First-principles data

[LDA] YSc2N3 in P-3m1, trigonal: density of states within about 0.4 eV of the Fermi level = 0.042 states/eV per atom
[HSE06@PBE] ordered Hg0.25Zn0.75S in Cm, monoclinic: calculated smallest direct gap = 2.109 eV